Computed values

According to DFT (r2SCAN), the (10-10) surface plane of FePt5 [P-62m] (film thickness 16.5 Å) has a net magnetic moment of 0.9 μB per atom.
At the DFT-PBEsol level, the (110) surface plane of B1 PbS (film thickness 8.3 Å) shows a calculated smallest direct gap of 1.323 eV. In experiments on bulk PbS (rocksalt, Fm-3m), the smallest direct gap is 0.41 eV (300 K, direct).